Computed values

Q: What does SCAN give for C₅Ge₂Si₅ (space group P3m1) (P = 2 GPa)?
A: The DOS within ~0.4 eV of EF is 0.201 states/eV per atom.

Q: What does PBE+U give for AlBi₂FeO₆ (space group R3) (+6.75% [11̄00]/[0001] shear strain)?
A: The maximum local spin moment is 3.894 Bohr magnetons.

Q: What does revPBE give for MnSe₂TaTe₂ (space group P6̄m2) (remark: not the ground state)?
A: The magnetic moment is 0.45 Bohr magnetons per atom.

Task: estimate the PET-OMat-S (machine-learned potential) result for AgGaV2O6 (space group P4/mmm) (remark: without LO-TO splitting).
Answer: highest optical phonon frequency at Γ 621 1/cm

Task: estimate the SevenNet-0+D3(BJ) (machine-learned potential) result for MoSeTe (space group R3m).
Answer: formation enthalpy -0.51 eV/atom

Q: What does GW (G0W0@PBE) give for CuPt-ordered GaP₀.₅As₀.₅?
A: The computed bandgap is 1.53 eV.
Measurements on GaP0.5As0.5 (alloy, F-43m) find a band gap of 2.05 eV.

Q: What does MACE-MPA-0 (machine-learned potential) give for Hf3ZrC3As (space group Pmmm) (remark: without LO-TO splitting)?
A: The highest optical phonon frequency at Γ is 564 1/cm.

Q: What does PET-MAD-S 1.6 (machine-learned potential) give for Au2In6Sn (space group P-3m1) (P3m1 order with 33% unlike pairs)?
A: The formation enthalpy is -0.17 eV/atom.